First-principles data

formula; symmetry; method; result
Mg2VO4; I41/amd; r²SCAN+U; "αa (300 K) 8.2 ppm/K; αb (300 K) 8.2 ppm/K; linear thermal expansion coefficient along the c axis at 300 K 4.4 ppm/K"
SrIr2Ge2; I4/mmm; PBEsol + spin-orbit coupling; maximum phonon energy 31 meV